BaSr3Pt4Te4 in C2/m, -1% uniaxial strain along [010]
functional: HSE
theoretical band gap: 0.00 eV

monoclinic C4H4O2 in P2_1
functional: DD-RSH-CAM
theoretical band gap: 7.52 eV

Cu5Al4 in I4/mmm
functional: HSE
theoretical band gap: 0.00 eV

Li2MgY3S6 in C2/m, +1.5% shear strain between [001] and [010]
functional: HSE
theoretical band gap: 0.00 eV

orthorhombic C4H6I2N2Zn in Cmcm, at 4 gigapascals
functional: vdW-DF3-opt2
theoretical band gap: 3.05 eV

orthorhombic carbon ditelluride in Pbcn, at 0.5 gigapascals
functional: evGW0@r2SCAN
theoretical band gap: 1.70 eV

CuAu-ordered copper gallium telluride
functional: HSE
theoretical band gap: 0.68 eV
expt.: CuGaTe2 (chalcopyrite, I-42d): band gap = 1.23 eV

trigonal Mo2CrRuN4 in P-3m1, P-3m1 configuration, 18% heteroatomic pairs
functional: HSE
theoretical band gap: 0.00 eV